First-principles data

HSE06 gives H_i at the Si₃N₄/Al₀.₂₅Ga₀.₇₅N interface for both polarities of Al₀.₂₅Ga₀.₇₅N (Al₀.₂₅Ga₀.₇₅N side of interface 2, 2.0 Å in, N face (0001̄) against Si₃N₄, bonds to 1 N when q = +1, to 3 Al when q = -1) (remark: one site in one model; one charge is only metastable; this method missed its lab check) a transition level above valence band of Al0.25Ga0.75N (+1/0) of 4.50 eV, a transition level below conduction band of Al0.25Ga0.75N (+1/0) of -0.78 eV, a transition level above valence band of amorphous Si3N4 (+1/0) of 4.04 eV and a transition level below conduction band of amorphous Si3N4 (+1/0) of 0.40 eV. HSE06 gives Se substituted for the threefold N of a dangling bond backed by two Al and one Ga, near the interface of SiO₂ with the polar faces of Al₀.₂₅Ga₀.₇₅N (1.0 Å deep in Al₀.₂₅Ga₀.₇₅N, interface 2, N-face (0001̄) Al₀.₂₅Ga₀.₇₅N/SiO₂) (remark: one site in one model; a metastable level; this method missed its lab check) a transition level above valence band of Al0.25Ga0.75N (+1/0) of 0.41 eV. HSE06 gives an O vacancy with added H near the Al₂O₃/Al₀.₂₅Ga₀.₇₅N(0001) interface (0.8 Å deep in a-Al₂O₃ on Ga-face Al₀.₂₅Ga₀.₇₅N (0001), interface 1) (remark: one site in one model; the passivant doesn't stay bonded at the defect; a nearby site is lower; a lower state of another sort isn't counted; this method missed its lab check) a transition level above valence band of Al0.25Ga0.75N (+3/+1) of 1.41 eV.